DFT results

Compound & Symmetry & Case & Method & Density of states within about 0.2 eV of the Fermi level [states/eV per atom] \\
\hline
D023 ZrAl$_{3}$ & - & P = 15 GPa & DFT (LDA) & 0.252 \\
NbMoN$_{2}$ & P6$_{3}$/mmc & uniaxially strained by +2.4% along [0001] & PW91 & 0.345 \\